Computed values

a-In-Zn-O (cation ratio In:Zn = 1:2), Zn atom (bonded to 3 O; to 4 O without the defect; 2.47 Å from the defect) at an O vacancy (charge +2; the missing O was bonded to 1 In and 3 Zn; nearest metals Zn at 1.8 Å, In at 2.5 Å, Zn at 2.5 Å, Zn at 2.6 Å and In at 3.3 Å); DFT-r2SCAN (remark: not checked against measurements; a learned potential made the glass; includes a lasting rearrangement of the glass; without the cell's charged background, about 0.2 eV higher per unit of positive charge; with the core hole its sign may differ); initial-state Zn 1s binding energy relative to the average for zinc in the defect-free film 0.92 eV; initial-state Zn 1s core-level binding energy shift relative to the same atom in the defect-free structure 0.65 eV